Simulation summary

Q: What does DFT-PBEsol give for the band of the bend of OH bonded to Si (mixed with the Si-O stretch of OH bonded to Si; motion of the slab's own bonds; 2 modes per cell) at the reacting site before the step O-H* + SiMe3(NMe2) → O-SiMe3* + HNMe2 on α-cristobalite SiO2(101) with 4.9 single silanols per nm² (1.6 nm² cell) (remark: not checked against measurements; rough, from few k-points)?
A: The I$_{IR}$ per cell (in-plane, x + y) is 190 km/mol.